Calculated properties

Task: estimate the r2SCAN+rVV10//rev-vdW-DF2 result for ring-C6 adsorbed on Al-terminated Al3Ta(110) (ring-C6: a ring of bare carbon atoms) (remark: the same calculation in rev-vdW-DF2 missed its lab check).
Answer: formation energy (against CH4(g) and H2(g)) 13.43 eV

Task: estimate the harmonic transition-state theory on rev-vdW-DF2 result for the CH3OH + O → CH3O + OH reaction with all species adsorbed on Ru(10-15) (remark: this method missed its lab check on barriers; the barrier may be too low, as DFT didn't follow the whole path).
Answer: log10 of the forward rate constant in s⁻¹ (200 °C, per site at unit coverages) 8.5, log10 of the forward rate constant in s⁻¹ (300 °C, per site at unit coverages) 9.1, log10 of the forward rate constant in s⁻¹ (400 °C, per site at unit coverages) 9.5 and log10 of the backward rate constant in s⁻¹ (300 °C, per site at unit coverages) 5.2

Task: estimate the r2SCAN with HSE06 band edges result for a Zn interstitial in polar orthorhombic ZrO2 (remark: a lower state may be missing).
Answer: zero phonon line (hole capture at charge 0) 3.88 eV, relaxation energy (hole capture at charge 0) 1.14 eV, mean phonon energy (hole capture at charge 0) 60 meV, lower bound on the Huang Rhys factor (hole capture at charge 0) 19.2, classical barrier to nonradiative capture (hole capture at charge 0) 1.64 eV and emission width at 300 K (hole capture at charge 0) 0.68 eV

Task: estimate the LDA result for a (101) superlattice of rutile TiO2 and SiO2 (1 and 1 cation planes in turn, stress-free, space group P21, the ideal rutile cell's axes) (remark: not checked against measurements; the cell is polar, so this may be a frozen ferroelectric's response; undoped rutile TiO2 comes out much too soft).
Answer: ionic polarization from formal charges 14.7 μC/cm²

Task: estimate the r2SCAN ΔSCF on r2SCAN+rVV10 geometries result for a C atom (in C4H8O; bonded to H, O and C, and to O of the surface) of reacted butanal (inserted into a surface Si-O bond) on amorphous SiO2 bearing 4.1 fluorine atoms per square nanometer (surface coverage 0.69 nm⁻²) (remark: its lab check passed, but had no case like this; one small patch, and a learned potential made the glass; the surface is metastable, as it has a lower form; other products may be lower).
Answer: core-level C 1s binding energy (from the vacuum level of the adsorbate-free surface, calibrated to one measured line) 294.21 eV

Q: What does r2SCAN ΔSCF give for Sn on Ge's site next to interstitial H in zinc-blende SiGe (F-43m) (an ordered alloy, charge -1, atom: Si with 1 H at 1.60 Å, 3 Ge at 2.38 Å and 1 Sn at 2.72 Å, 1.6 Å from the defect) (remark: such values missed their lab check; one k-point can split like atoms by about 0.3 eV; the frozen core may make Si's shifts 10 to 20% too large; it gave Si-H's shift the wrong sign)?
A: The core-level Si 2p binding-energy shift (relative to the perfect crystal) is -0.52 eV.

Q: What does DLPNO-CCSD(T)/CBS//B3LYP-D4 plus ωB97M-V/SMD solvation give for the aqueous cleavage of the Si-H bond of SiH3-H by water (3 further explicit waters, in pure water, direct path with no adduct) (remark: this method missed its lab check)?
A: The Gibbs energy barrier at 25 °C (largest rise from the reactants or any minimum reached first) is 144.6 kJ/mol and the log10 of the Eyring rate per bond in s⁻¹ (25 °C, in pure water) is -12.5.

Q: What does r2SCAN+rVV10 on rev-vdW-DF2 geometries give for an ordered monolayer of the carboxylic acid C19H38O2 (R-COOH → RCOO* + H*, R = octadecyl, H* on a surface anion) on adsorbate-free monoclinic HfO2(001) surface (2.53 molecules/nm², 2 per cell) (remark: not checked against measurements; includes a rearrangement of the surface)?
A: The reaction energy per molecule (from the uncoated surface and the gas, negative if favourable) is -4.22 eV.

Q: What does scalar-relativistic r2SCAN give for a two-atom system of uncharged As and Kr in free space (lowest electronic state found, relative to the separated-atom limit) (remark: not checked against measurements)?
A: The interaction energy (3.5 Å apart) is 0.046 eV and the interaction energy (3.75 Å apart) is 0.012 eV.

Task: estimate the r²SCAN result for Si-substituted wurtzite Al0.67Sc0.33N (cation-site fraction 6.25%) with compensating cation vacancies (cation-site fraction 2.08%) (fully relaxed, single Al28Sc16Si3N48 SQS, single domain) (remark: the same calculation in r2SCAN+rVV10 missed its lab check).
Answer: piezoelectric constant d33 18.6 pm/V, piezoelectric constant d31 -6.5 pm/V, piezoelectric constant d15 -3.2 pm/V and piezoelectric constant d33,f of a clamped film (along c) 10.98 pm/V

Q: What does rev-vdW-DF2 give for substitutional B at the Si site 2.1 Å below the Ru/Si-terminated CsCl-type RuSi(110) surface?
A: The height of B above the clean surface's top atoms is -1.80 Å, the displacement of B from the lattice site is 0.49 Å, the distance from B to the nearest Ru is 2.09 Å, the Bader charge of B is 0.13 e and the largest displacement of a host atom is 0.27 Å.

Q: What does GGA-PBEsol give for Sc-substituted wurtzite GaN (33.3% cation-site substitution) ((0001)-oriented film at -2% biaxial strain, single Ga32Sc16N48 special quasirandom structure, monodomain) (remark: not checked against measurements)?
A: The piezoelectric constant e33 is 1.05 C/m², the piezoelectric constant e31 is -0.62 C/m², the piezoelectric constant e15 is -0.38 C/m² and the piezoelectric constant e31,f of a clamped film is -1.11 C/m².

Task: estimate the r2SCAN + T-matrix and Boltzmann transport result for Li at the In position in bixbyite In2O3 (1 × 10²⁰ cm⁻³ defects in the -2 charge state on C2 indium sites, excluding phonon scattering by free carriers) (remark: this method missed its lab check on dopants that give free carriers; the defect's scattering is probably a little low; the change in the bonds probably reaches beyond the atoms calculated; rough, as an atom is too loosely held to be harmonic).
Answer: reduction of the lattice thermal conductivity at 300 K 19 % and added thermal resistivity at 300 K 17 m K/kW

Task: estimate the binary-encounter-Bethe (BEB) theory on Hartree-Fock orbitals with an ωB97M-V threshold result for gaseous Mo(NtBu)2Cl (name: bis(tert-butylimido)chloromolybdenum) (remark: not checked against measurements; Hartree-Fock's electronic state may differ from DFT's).
Answer: total electron-impact ionization cross section at 8 eV 0.0311 Å², total electron-impact ionization cross section at 10 eV 0.441 Å², total electron-impact ionization cross section at 12 eV 1.09 Å², total electron-impact ionization cross section at 15 eV 3.60 Å², total electron-impact ionization cross section at 20 eV 10.4 Å² and total electron-impact ionization cross section at 30 eV 20.6 Å²

Task: estimate the r²SCAN result for interstitially incorporated Y in amorphous Si4O5N2 (lowest-energy site per supercell, averaged over supercells) (remark: not checked against measurements; a learned potential made the glass; an electronic state is unsure).
Answer: transition level above valence band (+1/0) 2.48 eV

Q: What does r²SCAN give for Mn on Al's site in L12 Al3Sc (Pm-3m) (remark: not checked against measurements)?
A: The relaxation volume is 1.0 Å³, the local moment on the solute is 3.7 μB, the change in the total moment from the defect is 3.7 μB, the slope of the formation energy with tensile biaxial strain in the (001) plane (minimum over orientations) is -11 meV/%, the slope of the formation energy with tensile biaxial strain in the (001) plane (maximum over orientations) is -8 meV/% and the slope of the formation energy with tensile strain under uniaxial stress along [100] (minimum over orientations) is -5 meV/%.